CH3CH2CH3_ad on N-term. ε-TaN(10-11) was studied in RPBE//rev-vdW-DF2 (remark: the same calculation in rev-vdW-DF2 missed its lab check), where its chemisorption or physisorption energy (negative if bound) equals -0.02 eV and its formation energy referenced to gas-phase CH4 and H2 equals 1.59 eV. EtOH adsorbed on a free monolayer of MoS2, with one top S in 16 missing (adsorbed without dissociation, 0.72/nm²) was studied in HSE06-D3//r2SCAN+rVV10 (remark: not checked against measurements), where its E_slab+ads − E_slab − E_ads,free equals -0.41 eV. adsorbed F atom on the bare (100) surface of nickel (adsorbate density 1.04 nm^-2) was studied in vdW-DF2 (remark: the same calculation in r2SCAN+rVV10 missed its lab check), where its E_slab+ads − E_slab − E_ads,free equals -4.18 eV and its E_ads (vs. ½ F2) equals -3.27 eV. Within r2SCAN+rVV10, SiCl4 adsorbed on amorphous Si3N4 with 4.3 NH2 and 4.3 NH per nm² (adsorbed without dissociation, 0.86/nm²) (remark: not checked against measurements; one small patch, and a learned potential made the glass; the surface is metastable, as it has a lower form; a bond of the surface opens) is found to have an E_slab+ads − E_slab − E_ads,free of -0.96 eV. Ru(acac)3(ads) on Ru(10-15) (acac: acetylacetonate) was studied in RPBE//rev-vdW-DF2 (remark: the same calculation in rev-vdW-DF2 missed its lab check), where its chemisorption or physisorption energy (negative if bound) equals -1.45 eV and its formation energy w.r.t. Ru(s) + CH4(g) + H2O(g) + H2(g) equals 18.52 eV. GeH4 on (2×1) Si0.5Ge0.5(100) with the dimer dangling bonds saturated by hydrogen, one H per dimer atom (adsorbed without dissociation, 0.82/nm²) was studied in ωB97M-V//r2SCAN+rVV10 (remark: not checked against measurements; one random arrangement of the alloy), where its E_slab+ads − E_slab − E_ads,free equals -0.28 eV. Mo(CO)6/r-TiO2(110) (clean) (adsorbed without dissociation, 0.87/nm²) was studied in ωB97M-V//r2SCAN+rVV10 (remark: not checked against measurements; depends on the slab's thickness), where its E_slab+ads − E_slab − E_ads,free equals -0.94 eV. Within r2SCAN+rVV10, adsorbed NF3 on a fluorinated monoclinic ZrO2 (-111) surface carrying 18.0 F atoms per nm² (adsorbed without dissociation, 0.75/nm²) (remark: not checked against measurements; the surface is metastable, as it has a lower form) is found to have an E_slab+ads − E_slab − E_ads,free of -0.34 eV. Within RPBE-D3//r2SCAN+rVV10, SiH2(NEt2)2 adsorbed on amorphous SiO2 with 4.1 OH per nm² (adsorbed without dissociation, 0.69/nm²) (remark: the same calculation in r2SCAN+rVV10 missed its lab check; one small patch, and a learned potential made the glass; the surface is metastable, as it has a lower form) is found to have an E_slab+ads − E_slab − E_ads,free of -1.12 eV. GeCl4 on mono-H-terminated Si(100)-(2×1), both dimer atoms carrying one H each (adsorbed without dissociation, 0.85/nm²) was studied in RPBE-D3//r2SCAN+rVV10 (remark: not checked against measurements; at best metastable, as a reacted form is lower in r2SCAN+rVV10), where its E_slab+ads − E_slab − E_ads,free equals -0.31 eV. Within ωB97M-V//r2SCAN+rVV10, O2/r-SnO2(110) (clean) (adsorbed without dissociation, 0.78/nm²) (remark: not checked against measurements; depends on the slab's thickness) is found to have an E_slab+ads − E_slab − E_ads,free of -0.31 eV. ZrCp(NMe2)3 adsorbed on amorphous Al2O3 with 7.2 OH per nm² (adsorbed without dissociation, 0.45/nm²) was studied in ωB97M-V//r2SCAN+rVV10 (remark: not checked against measurements; one small patch, and a learned potential made the glass; the surface is metastable, as it has a lower form; at best metastable, as a reacted form is lower in r2SCAN+rVV10; a bond of the surface opens), where its E_slab+ads − E_slab − E_ads,free equals -1.77 eV. Within RPBE//rev-vdW-DF2, cyclo[CH2CH2CH2CHCH] adsorbed on Si-terminated NbSi2(10-12) (remark: the same calculation in rev-vdW-DF2 missed its lab check) is found to have a chemisorption or physisorption energy (negative if bound) of -0.06 eV and a formation energy referenced to gas-phase CH4 and H2 of 5.32 eV. Within HSE06-D3//r2SCAN+rVV10, adsorbed TiCl4 on a fluorinated monoclinic HfO2 (-111) surface carrying 18.3 F atoms per nm² (adsorbed without dissociation, 0.76/nm²) (remark: not checked against measurements; partly dissociated, with a bond stretched by over 18%; the surface is metastable, as it has a lower form; a bond of the surface opens) is found to have an E_slab+ads − E_slab − E_ads,free of -1.23 eV. Within RPBE//rev-vdW-DF2, C6H6(ads) on hex. MoSi2(10-11) (Si-term.) (remark: the same calculation in rev-vdW-DF2 missed its lab check) is found to have a chemisorption or physisorption energy (negative if bound) of 0.24 eV and a formation energy referenced to gas-phase CH4 and H2 of 7.23 eV. MoH2Cp2 adsorbed on Mo(110) precovered with 11.4 O per nm² (slab cell with a surface area of 1.75 nm²) was studied in r2SCAN+rVV10//rev-vdW-DF2 (remark: the same calculation in rev-vdW-DF2 missed its lab check on clean surfaces; the layer has a lower arrangement that the search missed), where its chemisorption or physisorption energy (negative if bound) equals -2.39 eV.